Simulation summary

- tetragonal YC2 (space group I4/mmm): r2SCAN mass density 4.49 g/cm^3, cohesive energy per atom 6.81 eV atom⁻¹, DOS at E$_F$ 0.25 per eV per atom [lab value: density 4.58 g/cm³ (X-ray density), cohesive energy 6.81 eV per atom (tetragonal, atomization energy from thermochemical data at 298 K)]
- TlBa$_2$PbO$_6$ (thallium barium lead oxide) (space group R$\bar{3}$): r2SCAN solar absorptivity of a planar surface 71 %, light transmittance τ$_v$ of a layer of thickness 200 nm under daylight illumination 3 %
- IrCuBe2 (space group Fm-3m): r2SCAN computed energy gap 0.00 eV
- Pb$_2$La$_2$O$_7$ (lead lanthanum oxide) (space group Fd$\bar{3}$m): r2SCAN maximum eigenvalue of the hole effective-mass tensor 2.12 m_0, separation ΔE between the top valence band and the next lower band at the hole band edge 0.00 eV, smallest vertical gap to the next band up among states near the conduction band edge 2.30 eV, closest approach in energy of the top valence band to the next lower band around the VBM 0.00 eV, energy of the lowest opposite-spin conduction state above the conduction band minimum 0.00 eV, depth of the highest opposite-spin valence state below the valence band maximum 0.00 eV